Q: What does hybrid DFT (HSE06) give for the (0 1 0) surface plane of Sn2Si5C (space group Cm, #8) (5.8 Å slab) (remark: doubtful: it includes the strain energy of another functional's geometry)?
A: The E_surf is 1.19 J/m2.

Task: estimate the vdW-DF2 result for the (1 0 1) surface plane of Pt3Rh2 (space group I4/mmm, #139) (8.1 Å slab).
Answer: work function 5.46 eV

Q: What does PET-OMAD-S (machine-learned potential) give for the (1 1 0) surface plane of Zn2Pd3Nb (space group P4/mmm, #123) (4.0 Å slab)?
A: The E_surf is 1.79 J/m2.

Task: estimate the DFT (PBEsol) result for a Sb-for-S substitution (next to 5 Pb and 1 Sr) in Pb3SrS4 (space group Cmmm, #65) (1 out of 16).
Answer: substitution energy E_sub 2.48 eV

Task: estimate the DFT (r2SCAN) result for a Ru-for-Ge substitution in ZnGeO3 (zinc metagermanate) (space group Pnma, #62) (1 out of 8).
Answer: total spin moment per cell 2 μB

Task: estimate the WC result for Ti5C2N3 (space group Immm, #71) (remark: doubtful: it includes the strain energy of another functional's geometry).
Answer: heat of formation -1.72 eV per atom

Q: What does DFT (PBEsol) give for a neutral Ag vacancy in K3Ag3Sb2 (space group R-3m) (32-atom cell, from the pure elements) (remark: doubtful)?
A: The formation energy is 1.01 eV.

Task: estimate the DFT (PBEsol) result for a neutral Zn vacancy in Pd8Zn2As (space group Immm) (33-atom cell, from the pure elements).
Answer: formation energy 2.73 eV

Task: estimate the DFT (r2SCAN) result for a neutral Cs-site vacancy in Zn2CsBO3Cl2 (space group R32, #155) (simulation box of 36 atoms).
Answer: total spin moment per cell 1 μB and maximum spin magnetic moment on a single atom 0.055 μB

Task: estimate the mBEEF result for the (110) surface of Ti5Ru4Ga (space group P4/mmm) (8.7 Å film) (remark: doubtful: it includes the strain energy of another functional's geometry).
Answer: E_surf 2.34 J/m2

Measurements on bulk RhP2 (P21/c) find an optical gap of 1.0 eV (powder, 298 K, approximate, diffuse reflectance).
Task: estimate the optB88-vdW result for the (1 0 0) surface plane of CoSb2-type rhodium diphosphide (15.8 Å slab).
Answer: computed band gap 0.15 eV

Q: What does LAK give for a neutral Sc-on-Pd antisite (10-fold site) in ScPd5Sb (space group P4/mmm) (28-atom cell)?
A: The average DOS within approximately ±0.4 eV of the Fermi level is 0.278 states/eV per atom.

Q: What does hybrid DFT (HSE06) give for a neutral In-on-Cu antisite in InCuCl4 (space group I-4, #82) (simulation box of 30 atoms)?
A: The computed largest energy gap near the Fermi level is 2.882 eV and the computed electronic gap between occupied and empty levels is 2.882 eV.

Task: estimate the DFT (PBEsol) result for the (100) surface of Fe2NiGa (space group I4/mmm) (5.2 Å film).
Answer: mean distance to the closest neighbouring atom 2.433 Å, z_max − z_min of the slab's atomic positions 3.558 Å and minimum distance between any two atoms 2.402 Å

Q: What does DFT (r2SCAN) give for the (1 0 1) surface plane of Pd4RhCa5 (space group P4/mmm, #123) (10.3 Å slab)?
A: The average DOS within approximately ±0.2 eV of the Fermi level is 0.405 states/eV per atom.

Task: estimate the DFT (PBEsol) result for the (0 1 0) surface plane of Sn2GaAu2 (space group Cmc21, #36) (19.4 Å slab).
Answer: work function 4.25 eV

Task: estimate the PBEsol+SOC result for a Co-for-Ir substitution in PdIr2Y3 (space group Cmmm, #65) (doped with 25% cobalt).
Answer: average DOS within approximately ±0.4 eV of the Fermi level 0.559 states/eV per atom, total spin moment per cell 0.553 μB, maximum spin magnetic moment on a single atom 0.819 μB and maximum on-site orbital magnetic moment (absolute value) 0.061 μB

Q: What does DFT (PBEsol) give for Cu3Sr2O5 (space group Cmmm, #65)?
A: The average DOS within approximately ±0.4 eV of the Fermi level is 0.265 states/eV per atom.

Task: estimate the r2SCANh result for a neutral Ga-on-Na antisite in NaIn2GaF6 (space group Fm-3m) (40-atom cell).
Answer: computed largest energy gap near the Fermi level 3.249 eV and computed electronic gap between occupied and empty levels 3.249 eV

Task: estimate the DFT (PBEsol) result for a Mo-for-Nb substitution in Nb3Te4 (space group P63/m, #176) (1 out of 12).
Answer: substitution energy E_sub 0.82 eV

Q: What does DFT (PBEsol) give for B substituting for N (site 3 of 3) in Ti6CN5 (space group P-3m1) (1 in 20)?
A: The substitution energy E_sub is 2.75 eV.

Q: What does hybrid DFT (HSE06) give for Pt2NiCo2 (space group Amm2, #38)?
A: The computed band gap is 0.00 eV.

Task: estimate the PET-OMAD-S (machine-learned potential) result for Ag2AsS3 (space group Imm2, #44).
Answer: wavenumber of the lowest-lying optical phonon at the Brillouin zone centre (negative if imaginary) 44.58 1/cm

Q: What does hybrid DFT (HSE06) give for the (1 1 1) surface plane of In3Yb (space group Pm-3m, #221) (7.9 Å slab)?
A: The work function is 3.69 eV.

Task: estimate the DFT (r2SCAN) result for Ta substituting for Ga (site 2 of 2) in monoclinic Ga2S3 (space group Cc) (1 in 12) (remark: doubtful).
Answer: maximum spin magnetic moment on a single atom 0.908 μB

Q: What does DFT (r2SCAN) give for the (10-10) surface plane of InPdGd (space group P-62m, #189) (6.6 Å slab)?
A: The net magnetization is 2.59 μ_B/atom.

Q: What does SCAN+rVV10 give for a P-for-Se substitution (3-fold site) in CdPbSe2 (space group R3m, #160) (1 out of 14) (remark: doubtful: it includes the strain energy of another functional's geometry)?
A: The substitution energy E_sub is 2.29 eV.

Q: What does MS-PBEl give for the (0 1 0) surface plane of CdPb2SeTe2 (space group Imm2, #44) (6.2 Å slab)?
A: The EA is 3.71 eV.

Task: estimate the DFT (r2SCAN) result for a neutral Fe-site vacancy (site 1 of 6) in ZnFe14Mn (space group Cmmm, #65) (simulation box of 32 atoms).
Answer: average DOS within approximately ±0.4 eV of the Fermi level 0.702 states/eV per atom, spin polarization around the Fermi energy -55.62 %, total spin moment per cell 78.09 μB and maximum spin magnetic moment on a single atom 3.374 μB

Task: estimate the r2SCAN+SOC result for a Rh-for-Ti substitution in CsCl-type RuTi (1 out of 16).
Answer: substitution energy E_sub 2.71 eV

Q: What does MACE-MPA-0 (machine-learned potential) give for Hg3CdMgO5 (space group Cm, #8)?
A: The V/N is 14.1 Å3/atom.

Q: What does DFT (r2SCAN) give for LiLa2TaO6 (space group R-3) (remark: doubtful: it includes the strain energy of another functional's geometry)?
A: The heat of formation is -3.43 eV per atom.